## CoIn2 [P6222], at 7.5 GPa
PBEsol results
density of electronic states g(E) within roughly 0.4 eV on either side of the Fermi level: 0.843 states/eV per atom
enthalpy with the Fddd phase taken as zero: 7.510 meV per atom

## TaHf2Cu6As6 [P-31m], (11-20) biaxial strain, ε_∥ = +3%, ε_⊥ = 0
r²SCAN results
density of electronic states g(E) within roughly 0.4 eV on either side of the Fermi level: 0.362 states/eV per atom
ΔE vs. the undeformed cell: 24.32 meV per atom
mean in-plane stress σ_∥ (positive = tensile): 7.434 GPa